With harmonic transition-state theory on optB88-vdW//rev-vdW-DF2, we obtain for the reaction N2H4* → NH2NH* + H* on Ru(0001) precovered with 1.3 dmbd per nm² (1.59 nm² cell, dmbd: 2,3-dimethylbutadiene) (remark: the same calculation in rev-vdW-DF2 missed its lab check on clean surfaces' barriers; any barrier to entering the layer is left out) a log10(sr) at 300 °C, with sr the reactive sticking coefficient without blocking by the layer of 0.0.
Calculations on the reaction H2O* → OH* + H* on Mo(110) precovered with 1.7 PhEt per nm² (1.75 nm² cell, PhEt: ethylbenzene) with harmonic transition-state theory on r²SCAN+rVV10//rev-vdW-DF2 (remark: the same calculation in rev-vdW-DF2 missed its lab check on clean surfaces' barriers; the search may have missed a lower arrangement of the layer; any barrier to entering the layer is left out) yield a log10(sr) at 300 °C, with sr the reactive sticking coefficient without blocking by the layer of -0.4.
With harmonic transition-state theory on optB88-vdW//rev-vdW-DF2, we obtain for the reaction HI* → H* + I* on Ir(111) precovered with 2.5 Me-amd per nm² (1.61 nm² cell, Me-amd: N,N'-dimethylacetamidinate) (remark: the same calculation in rev-vdW-DF2 missed its lab check on clean surfaces' barriers; any barrier to entering the layer is left out; the saddle is mainly another motion than the bond's breaking) a log10(sr) at 300 °C, with sr the reactive sticking coefficient without blocking by the layer of 0.0.